Simulation summary

BEEF-vdW gives tetragonal CrPt4RhP (space group P4/mmm, no. 123) a near-Fermi-level density of states (DOS, window half-width ≈ 0.2 eV) of 1.149 states/eV per atom, a spin polarization near the Fermi level of 66.00 % and a maximum atom-resolved spin moment of 2.906 μB.
r²SCAN predicts that CdNbF6 (space group Fm-3m) (remark: doubtful: the average over energy may be far from the value at the Fermi level itself, and can even change the other way) has a near-Fermi-level density of states (DOS, window half-width ≈ 0.2 eV) of 1.963 states/eV per atom.
evGW0@r2SCAN gives triclinic C12H24N2S2 (space group P-1, no. 2) (at 1.5 GPa) a computed smallest valence-to-conduction band gap at the same k-point of 4.650 eV.
TM gives 1T-VTe2 (space group P-3m1) (+0.5% uniaxial strain along [0001]) a net magnetic moment μ of 0.37 Bohr magnetons per atom.
r²SCAN gives monoclinic Cd2HgS2Te (space group Cm, no. 8) an incompressibility of 52 GPa.
HSE gives Na2AgTl3S6 (space group C2/m) (+2.25% biaxial strain in the (001) plane) a d_max from Na to its first coordination shell of 2.988 angstrom and a strain perpendicular to the (001) plane of -1.524 %.
r²SCAN gives BaSb (space group P-6m2) a formation enthalpy of -1.21 eV/atom.
r²SCAN gives tetragonal CoPt5Si3 (space group I-4m2, no. 119) a computed energy band gap of 0.00 eV.
SCAN+rVV10 predicts that φ-AgIn2 (-0.75% uniaxial strain along [001]) has a computed energy band gap of 0.00 eV. In the lab, unstrained AgIn2 (C16, I4/mcm) shows a band gap of 0 eV (a metal, no gap).
AM05 gives chalcopyrite ZnGeAs2 (+1% biaxial strain in the (100) plane) (remark: doubtful: the gap is so narrow that the bands may be crossed or inverted) a computed smallest valence-to-conduction band gap at the same k-point of 0.139 eV. In the lab, unstrained ZnGeAs2 (chalcopyrite, I-42d) shows a band gap of 1.15 eV (300 K).
r²SCAN gives cubic La2Pt2O7 (space group Fd-3m, no. 227) a formation enthalpy of -2.13 eV/atom.
GGA-PBEsol gives rhombohedral Pb5HgSSe5 (space group R3, no. 146) a computed smallest valence-to-conduction band gap at the same k-point of 1.094 eV.
SCAN predicts that tetragonal Pb5Bi2O2 (space group P4/mmm, no. 123) has a near-Fermi-level density of states (DOS, window half-width ≈ 0.2 eV) of 0.061 states/eV per atom.
SevenNet-0 (machine-learned potential) predicts that orthorhombic La4SiSbSe2 (space group Imma, no. 74) (remark: without LO-TO splitting) has a highest Γ-point phonon frequency of 203 cm^-1.
PBEsol+SOC predicts that tetragonal RbLi2CrO4 (space group I-42m, no. 121) (spins alternating (101) planes) has a net magnetic moment μ of 0.00 Bohr magnetons per atom.
AM05 gives orthorhombic Rb2UO4 (space group Cmmm, no. 65) a directionally averaged hole effective mass (harmonic mean) of 3.188 m₀.